Calculated properties

Within WC, Pb2TiZrO6 (space group P4/mmm) is found to have a calculated smallest valence-to-conduction band gap at the same k-point of 1.649 eV.

α-CdSO4 ((001) plane strained biaxially by -1.5%) was studied in PBE0@PBE, where its calculated smallest valence-to-conduction band gap at the same k-point equals 6.017 eV.